1. AgHg2InSe4 (space group Ama2): r2SCAN energy difference ΔE with respect to the I-42m ordered configuration 6.084 meV/atom
2. MgLi2SiS4 (space group Aem2): r2SCAN (remark: doubtful: it includes the strain energy of another functional's geometry) energy difference ΔE with respect to the I-42m ordered configuration 158.6 meV/atom
3. GaZn<sub>2</sub>AgS<sub>4</sub> (space group Ama2): HSE06 energy difference ΔE with respect to the I-42m ordered configuration 42.92 meV/atom
4. Ga<sub>2</sub>MgSiAs<sub>4</sub> (space group C2): LDA (remark: doubtful: it includes the strain energy of another functional's geometry) energy difference ΔE with respect to the I-42m ordered configuration 21.74 meV/atom
5. MnGaCu<sub>2</sub>Se<sub>4</sub> (space group C2): SOGGA11 (remark: doubtful: it includes the strain energy of another functional's geometry) energy difference ΔE with respect to the I-42m ordered configuration -1.854 meV/atom
6. Zn<sub>2</sub>AgMgSe<sub>4</sub> (space group Ama2): r2SCAN+SOC (remark: doubtful: it includes the strain energy of another functional's geometry) energy difference ΔE with respect to the I-42m ordered configuration -12.60 meV/atom
7. CdAu<sub>2</sub>GeTe<sub>4</sub> (space group Pmm2): LDA (remark: doubtful: it includes the strain energy of another functional's geometry) energy difference ΔE with respect to the I-42m ordered configuration 18.03 meV/atom
8. AlAg<sub>3</sub>S<sub>4</sub> (space group Amm2): HSE06 (remark: doubtful: it includes the strain energy of another functional's geometry) energy difference ΔE with respect to the I-42m ordered configuration 7.832 meV/atom
9. BeCu2SiS4 (space group I-4): PET-OMAD-S (machine-learned potential) energy difference ΔE with respect to the I-42m ordered configuration -28.59 meV/atom
10. PdSn3P4 (space group Amm2): BEEF-vdW (remark: doubtful: it includes the strain energy of another functional's geometry) energy difference ΔE with respect to the I-42m ordered configuration 34.42 meV/atom
11. SnCu3O4 (space group Pc): r2SCAN (remark: doubtful: it includes the strain energy of another functional's geometry) energy difference ΔE with respect to the I-42m ordered configuration 1.474 meV/atom
12. HgK<sub>2</sub>SiTe<sub>4</sub> (space group P4/nbm), P-42m chemical order, 100% hetero-pairs: HSE06 energy difference ΔE with respect to the I-42m ordered configuration 16.94 meV/atom